Within r2SCAN, an O atom (bonded to 1 In, 2 Ga and 1 Zn; 3.54 Å from the defect) at interstitial H (charge -1; as H on metal; nearest metals Zn at 1.8 Å, In at 1.9 Å, Zn at 2.5 Å, In at 3.4 Å and Zn at 3.5 Å) in amorphous InGaZnO<sub>4</sub> quenched at 3 K/ps (remark: such values missed their lab check; a learned potential made the glass; usually not the lowest form at this charge; includes a lasting rearrangement of the glass) is found to have a quadrupole coupling C_Q of ¹⁷O of -1.49 MHz and a field-gradient asymmetry η of 0.65.
An O atom (bonded to 3 Ga at 1.84 to 1.88 Å) in amorphous indium gallium zinc oxide with an atomic ratio of In:Ga:Zn = 1:3:2 (undefected host, quenched structure no. 7) was studied in HSE06 on r2SCAN geometries (remark: such values missed their lab check; a learned potential made the glass), where its quadrupole coupling C_Q of ¹⁷O equals 6.27 MHz.